[HISS+SOC] orthorhombic ordered LaP₀.₈As₀.₂ [Immm], (010) face, 12.0 Å thin film: calculated band gap = 0.29 eV
[HSE06] pseudobrookite O₅Sc₂Ti, (010) face, 10.2 Å thin film: calculated band gap = 4.93 eV
[HSE06] half-Heusler AsCdNa, (110) face, 4.6 Å thin film: calculated band gap = 1.17 eV
[r²SCAN+SOC] UTcC2 [Pnma], (001) surface, 5.5 Å film: calculated band gap = 0.00 eV
[HSE06] orthorhombic BiCa₂MgSb [Cmc2₁], (010) face, 8.7 Å thin film: calculated band gap = 0.97 eV
[HSEsol] monoclinic Al₂In₃N₃P₂ [Cm], (010) face, 5.4 Å thin film: calculated band gap = 1.35 eV
[mBEEF] cubic AlNi₂Sc [Fm3̄m]: calculated band gap = 0.00 eV
[PBEsol+DMFT] tetragonal HfNbTa [P4/nmm]: calculated band gap = 0.00 eV
[HSE06] Cu7Al3 [C2/m], (110) surface, 3.6 Å film: calculated band gap = 0.00 eV
[PBEsol] tetragonal In₅Nb₂ [P4/mbm], (100) face, 10.0 Å thin film: calculated band gap = 0.00 eV
[HSE06+D3(BJ)] monoclinic NpO₅Se [P2₁/m], freestanding sheet, layer count 2 (remark: doubtful: the result may owe much to the strain of another method's geometry): calculated band gap = 3.28 eV
[rMS-RPBEl] tetragonal Co₂CuRu [I4̄m2]: calculated band gap = 0.00 eV
[HSE03] tetragonal NbRu₃ [I4/mmm], (100) face, 3.8 Å thin film: calculated band gap = 0.00 eV [measured: bulk NbRu3 (phase not stated): band gap = 0 eV (a metal, no gap)]
[HSE06] tetragonal FrLiPo [P4/nmm], (100) face, 12.9 Å thin film: calculated band gap = 1.87 eV
[AM05] tetragonal CoCu₂Pt [I4/mmm], (100) face, 7.3 Å thin film: calculated band gap = 0.00 eV
[LDA] Bi₅GePt₃, slab model of the (101̄0) surface, ~11 Å thick, indexed on the ordered crystal's axes: calculated band gap = 0.00 eV